DFT results

Compound; Space group; System; Method; d_min(P–C) at the defect [Å]
3C-SiC; F-43m; P on Si's site next to a vacancy of Si, 3C polytype, charge -1, Cs symmetry; PBEsol at r2SCAN's lattice; 1.710